crystal & symmetry & system & functional & remark & result \\
\hline
Ga2Al2PSb3 & Pm & - & MACE-MPA-0+D3(BJ) (machine-learned potential) & - & polycrystalline shear modulus in the Voigt-Reuss-Hill approximation 29.13 GPa; E_VRH 75.67 GPa; ν_VRH 0.299; empirical Vickers hardness estimate 4.399 GPa; aggregate compressional wave velocity V_P 4.689 km s⁻¹; S-wave velocity of the polycrystalline material 2.512 km s⁻¹ \\
La4Fe5As8 & Amm2, #38 & - & PBE & - & lattice constant a 5.762 Å; unit cell dimension b 5.762 Å; c 19.93 Å \\
Mo4S5Se3 & P3m1, #156 & -1.2% biaxial strain in the (0001) plane & PBE+D3(BJ) & - & calculated lowest direct bandgap 1.418 eV \\
GaAlN2 & P3m1 & +1.2% biaxial strain in the (0001) plane & HSE06@PBE & - & calculated E_gap 3.5 eV \\
Hg2SSe & P-4m2, #115 & +1% biaxial strain in the (001) plane, other dimensions held & PBE & - & strain energy E_s 1.642 meV/atom; mean in-plane stress (negative in compression) 0.924 GPa \\
InCu3O2 & R-3m, #166 & - & r2SCAN & - & D(E) averaged from about 0.2 eV below to about 0.2 eV above E_F 0.055 states/eV per atom \\
Mg2BeZnTe4 & R3m, #160 & - & MACE-MPA-0 (machine-learned potential) & without LO-TO splitting & highest Γ-point phonon frequency 478 cm⁻¹ \\
In3GaN4 & P3m1, #156 & +1.6% uniaxial strain along [0001] & PET-OMat-S (machine-learned potential) & - & strain energy E_s 2.348 meV/atom; σ_uniaxial (tensile > 0) 3.223 GPa \\